First-principles data

We ran r²SCAN (Freysoldt) on La–V_O–Sr complex (threefold O site) in polar-phase HfO2 for Δμ(O) = −2 eV (remark: Fermi level 2 eV below the conduction edge) and found that its E_form is 2.04 eV.